Computed values

[GGA-PBEsol] monoclinic Ag₂HgSiOTe₂Se in Cm: enthalpy of formation = -0.35 eV per atom
[BEEF-vdW] Nb2WTiC4 in R3m (remark: doubtful: it includes the strain energy of another functional's geometry): enthalpy of formation = -0.50 eV per atom
[r²SCAN] tetragonal CrRh₈ in I4/mmm: enthalpy of formation = -0.03 eV per atom
[rev-vdW-DF2] triclinic ZrTiSn₂S₄Se₄ in P1̄ (remark: doubtful: it relaxed to a cell whose proportions differ from the given one's by over 8%): enthalpy of formation = -0.86 eV per atom
[AM05] rhombohedral SnGeSeTe in R3m (remark: doubtful: it includes the strain energy of another functional's geometry): enthalpy of formation = -0.27 eV per atom
[optB88-vdW] Ca4MgTeS4 in Immm: enthalpy of formation = -2.19 eV per atom
[r²SCAN] Pb2RuBiO6 in P21/c (remark: not the ground state): enthalpy of formation = -1.17 eV per atom
[r²SCAN+SOC] IrRh3 in Pmmm: enthalpy of formation = -0.02 eV per atom
[GGA-PBEsol] CaTi2Ga4 in I4/mmm: enthalpy of formation = -0.49 eV per atom
[HSE] tetragonal Hf₂Pt₃Pd in P4mm (remark: doubtful: it includes the strain energy of another functional's geometry): enthalpy of formation = -1.16 eV per atom
[r²SCAN] Y2Hf2N3 in C2/m: enthalpy of formation = -1.68 eV per atom
[r²SCAN] hexagonal YPd₂Si in P6₃/mmc: enthalpy of formation = -0.92 eV per atom